| Compound | Space group | Case | Theory | Remark | Result |
|---|---|---|---|---|---|
| interstitial K in amorphous Zr₄₁Si₁₁N₄₈ | - | initially placed in the largest voids and relaxed, averaged over sites | RPBE on r²SCAN geometries | not checked against measurements; a learned potential made the glass | formation energy in the K-rich limit (bulk K reference) 1.24 eV |
| W₂C | P3̄1m | Mn atom occupying a C lattice site, energetically preferred site among the inequivalent ones | PBEsol on r²SCAN geometries | not checked against measurements | Mn impurity formation energy, referenced to bulk Mn and diamond 3.67 eV |
| TiB₂ | P6/mmm | Li atom occupying a Ti lattice site, chemical potentials bounded by the elemental phases or spontaneous vacancy formation, competing compounds not considered | RPBE on r²SCAN geometries | not checked against measurements; may not be converged with the cell's size | solution energy of Li under Ti-rich conditions, relative to bulk Li 2.98 eV; solution energy of Li under B-rich conditions, relative to bulk Li -0.13 eV |
| TaSi2 | P6222 | interstitial Cl, most stable site, Cl taken from HCl with release of H2 | PBEsol on rescaled r²SCAN geometries | not checked against measurements | solution energy without ZPE correction 7.20 eV; energy of dissolution (r2SCAN ZPVE included) 7.20 eV |
| Ti₂AlC | P6₃/mmc | one P atom captured by the Ti monovacancy, P coordination: 5 Ti + 7 Al, one Al shifted from Al site to Ti site, includes vacancy creation, P source: PH₃ (H₂ evolved), reference for removed Ti: pure element | r²SCAN+rVV10 on rescaled r²SCAN geometries | not checked against measurements | solution energy without ZPE correction 1.06 eV; energy of dissolution (r2SCAN ZPVE included) 0.85 eV |
| WC | P6̄m2 | one Ar atom captured by the W monovacancy, Ar adjacent to 6 C and 7 W, E_f(vacancy) included, reference states: Ar gas for the solute, pure W for the removed atom | r²SCAN | not checked against measurements | solution energy without ZPE correction 14.01 eV; ZPE-corrected solution energy 14.06 eV |
| IrAl | Pm3̄m | Sn atom occupying an Al lattice site | RPBE on r²SCAN geometries | not checked against measurements | Sn impurity formation energy, referenced to bulk Sn and bulk Al 3.16 eV |
| ZrC | Fm3̄m | Li atom occupying a Zr lattice site, chemical potentials bounded by the elemental phases or spontaneous vacancy formation, competing compounds not considered | r²SCAN | not checked against measurements | solution energy of Li under Zr-rich conditions, relative to bulk Li 5.32 eV; solution energy of Li under C-rich conditions, relative to bulk Li 4.18 eV |
| HfB₂ | P6/mmm | one C atom captured by the B monovacancy, 3 B in the C coordination shell, counting B vacancy formation relative to pure B, C supplied by CH₄ with loss of H₂ | r²SCAN | not checked against measurements | solution energy without ZPE correction 3.42 eV; ZPE-corrected solution energy 2.85 eV |
| HfC | Fm-3m | Co on C's site, rich limits set by the pure elements or spontaneous vacancies, ignoring other compounds | PBEsol on r²SCAN geometries | not checked against measurements | solution energy of Co under Hf-rich conditions, relative to bulk Co 3.62 eV; solution energy of Co under C-rich conditions, relative to bulk Co 4.84 eV |
| HfAl₂O₅ in the amorphous state | - | one N2 molecule, most stable site in a single supercell, center 2.12 Å from the nearest unperturbed host atom, shortest guest–host distance d(N–O) = 2.40 Å | rev-vdW-DF2 on r²SCAN+rVV10 geometries | not checked against measurements; a learned potential made the glass; for the intact gas, which may also react with the glass | dissolution energy (referenced to the free gas, negative if favorable) 0.93 eV |
| Zn atom inserted into amorphous SiOCN containing 11% H | - | defect charge 0, energetically preferred site of each cell, arithmetic mean over cells | r²SCAN | not checked against measurements; the glass is a bond-switching model | formation energy in the Zn-rich limit (bulk Zn reference) 0.46 eV; solution energy (atomic Zn reference) -1.02 eV |
| NbN | P6̄m2 | Re atom occupying a Nb lattice site, chemical potentials bounded by the elemental phases or spontaneous vacancy formation, competing compounds not considered | PBEsol on r²SCAN geometries | not checked against measurements | solution energy of Re under Nb-rich conditions, relative to bulk Re 2.71 eV; solution energy of Re under N-rich conditions, relative to bulk Re 0.05 eV |
| TiSi | Pnma | S trapped at a vacancy of Si, S next to 7 Ti and 2 Si, including the vacancy's formation, S taken from H2S with release of H2, removed Si referred to the pure element | PBEsol on rescaled r²SCAN geometries | not checked against measurements | solution energy without ZPE correction 0.37 eV; energy of dissolution (r2SCAN ZPVE included) 0.29 eV |
| NbC | Fm-3m | Ga on C's site, rich limits set by the pure elements or spontaneous vacancies, ignoring other compounds | r²SCAN | not checked against measurements | solution energy of Ga under Nb-rich conditions, relative to bulk Ga 3.66 eV; solution energy of Ga under C-rich conditions, relative to bulk Ga 3.73 eV |
| ScAl | Pm3̄m | La atom occupying an Al lattice site, chemical potentials bounded by the elemental phases or spontaneous vacancy formation, competing compounds not considered | optB86b-vdW on r²SCAN geometries | not checked against measurements; may not be converged with the cell's size | solution energy of La under Sc-rich conditions, relative to bulk La 1.66 eV; solution energy of La under Al-rich conditions, relative to bulk La 2.61 eV |